Crystal, Space group, Method, Result
Ba3Ge6O9N4, #143, r2SCAN meta-GGA, distance between the nearest germanium and oxygen atoms 1.72 Å; distance between the nearest germanium and nitrogen atoms 1.83 Å; distance between the nearest barium and oxygen atoms 2.70 Å
Pb2TlPt3Yb3, #38, r2SCAN meta-GGA, distance between the nearest platinum and lead atoms 2.83 Å; distance between the nearest platinum and thallium atoms 2.86 Å; distance between the nearest ytterbium and platinum atoms 3.06 Å
Ti2V3C4, C2/m, r2SCAN meta-GGA, distance between the nearest vanadium and carbon atoms 1.97 Å; distance between the nearest titanium and carbon atoms 2.05 Å
ZnMnFe4O8, F-43m, r2SCAN+U, distance between the nearest zinc and oxygen atoms 1.98 Å; distance between the nearest manganese and oxygen atoms 2.00 Å; distance between the nearest iron and oxygen atoms 2.03 Å
InAg2BSe4, #82, r2SCAN meta-GGA, distance between the nearest boron and selenium atoms 2.08 Å; distance between the nearest indium and selenium atoms 2.61 Å; distance between the nearest silver and selenium atoms 2.62 Å
La2GeRuO8, #5, r2SCAN meta-GGA, distance between the nearest germanium and oxygen atoms 1.76 Å; distance between the nearest ruthenium and oxygen atoms 1.80 Å; distance between the nearest lanthanum and oxygen atoms 2.38 Å
Nb4Li2O11, #12, r2SCAN+rVV10, distance between the nearest niobium and oxygen atoms 1.73 Å; distance between the nearest lithium and oxygen atoms 1.82 Å
ZrSnO4, I-4m2, r2SCAN meta-GGA, distance between the nearest tin and oxygen atoms 2.05 Å; distance between the nearest zirconium and oxygen atoms 2.07 Å
Mg(BF4)F, C2/c, r2SCAN meta-GGA, distance between the nearest boron and fluorine atoms 1.39 Å; distance between the nearest magnesium and fluorine atoms 1.88 Å
Ta2Y3N6, #139, r2SCAN meta-GGA, distance between the nearest tantalum and nitrogen atoms 1.93 Å; distance between the nearest yttrium and nitrogen atoms 2.24 Å
MgSr3SiN4, #52, r2SCAN meta-GGA, distance between the nearest silicon and nitrogen atoms 1.78 Å; distance between the nearest magnesium and nitrogen atoms 2.07 Å; distance between the nearest strontium and nitrogen atoms 2.57 Å
ScSiTe3, #162, r2SCAN+rVV10, Si–Si nearest-neighbor distance 2.29 Å; distance between the nearest silicon and tellurium atoms 2.51 Å; distance between the nearest scandium and tellurium atoms 2.96 Å
tetragonal TlS, #140, r2SCAN+rVV10, distance between the nearest thallium and sulfur atoms 2.57 Å
Ga2Ag2TeS3, #5, r2SCAN meta-GGA, distance between the nearest gallium and sulfur atoms 2.30 Å; distance between the nearest silver and sulfur atoms 2.55 Å; distance between the nearest gallium and tellurium atoms 2.59 Å
ordered Hg0.2Cd0.8O, #12, r2SCAN meta-GGA, distance between the nearest cadmium and oxygen atoms 2.33 Å; distance between the nearest mercury and oxygen atoms 2.40 Å
URbO3Cl, #11, r2SCAN meta-GGA, distance between the nearest uranium and oxygen atoms 1.81 Å; distance between the nearest rubidium and oxygen atoms 2.85 Å; distance between the nearest oxygen and chlorine atoms 2.96 Å
Au2TeS, Cm, r2SCAN+rVV10, distance between the nearest gold and sulfur atoms 2.33 Å; distance between the nearest gold and tellurium atoms 2.59 Å
rocksalt AgCl, #225, r2SCAN meta-GGA, distance between the nearest silver and chlorine atoms 2.77 Å
Ba2OBr2, Ibam, r2SCAN+rVV10, distance between the nearest barium and oxygen atoms 2.49 Å; distance between the nearest barium and bromine atoms 3.33 Å
MgBiO3, #14, r2SCAN meta-GGA, distance between the nearest magnesium and oxygen atoms 2.03 Å; distance between the nearest bismuth and oxygen atoms 2.06 Å
TiPbO4, #109, r2SCAN meta-GGA, distance between the nearest titanium and oxygen atoms 1.96 Å; distance between the nearest lead and oxygen atoms 2.10 Å
SrTiB2O6, #148, r2SCAN meta-GGA, distance between the nearest boron and oxygen atoms 1.37 Å; distance between the nearest titanium and oxygen atoms 1.96 Å; distance between the nearest strontium and oxygen atoms 2.56 Å
Ta2O3(SeO4)2, R-3m, r2SCAN+rVV10, distance between the nearest selenium and oxygen atoms 1.59 Å; distance between the nearest tantalum and oxygen atoms 1.89 Å
ZrSrSe3, #62, r2SCAN+rVV10, distance between the nearest zirconium and selenium atoms 2.58 Å; distance between the nearest strontium and selenium atoms 3.18 Å
Sr5Ge2N6, #15, r2SCAN meta-GGA, distance between the nearest germanium and nitrogen atoms 1.84 Å; distance between the nearest strontium and nitrogen atoms 2.46 Å
Rh3YbB2, #191, r2SCAN meta-GGA, distance between the nearest rhodium and boron atoms 2.17 Å; Yb–Yb nearest-neighbor distance 2.94 Å
GaAl2(PO4)3, C2, r2SCAN meta-GGA, distance between the nearest phosphorus and oxygen atoms 1.53 Å; distance between the nearest aluminum and oxygen atoms 1.74 Å; distance between the nearest gallium and oxygen atoms 1.82 Å
IrPr2LiO6, #14, r2SCAN meta-GGA, distance between the nearest iridium and oxygen atoms 1.93 Å; distance between the nearest lithium and oxygen atoms 2.05 Å; distance between the nearest praseodymium and oxygen atoms 2.39 Å
K2AgTaS4, Fddd, r2SCAN+rVV10, distance between the nearest tantalum and sulfur atoms 2.29 Å; distance between the nearest silver and sulfur atoms 2.55 Å; distance between the nearest potassium and sulfur atoms 3.31 Å
MgLa2O2Se2, #115, r2SCAN meta-GGA, distance between the nearest lanthanum and oxygen atoms 2.37 Å; distance between the nearest magnesium and selenium atoms 2.60 Å
Sm2C3N6, #12, r2SCAN meta-GGA, distance between the nearest carbon and nitrogen atoms 1.21 Å; distance between the nearest samarium and nitrogen atoms 2.40 Å
Zn2SnGeN4, I-4, r2SCAN meta-GGA, distance between the nearest germanium and nitrogen atoms 1.87 Å; distance between the nearest zinc and nitrogen atoms 2.03 Å; distance between the nearest tin and nitrogen atoms 2.06 Å